Simulation summary

| Formula | Symmetry | Case | Theory | Average nearest-neighbour interatomic distance [Å] | Average distance from the Co site to the atoms in its nearest-neighbour shell [Å] |
|---|---|---|---|---|---|
| Ti3Ta2Co4Cu | P4mm | on the lattice of Ti3Ta2Ru4Cu | DFT (PBEsol) | 2.643 | 2.769 |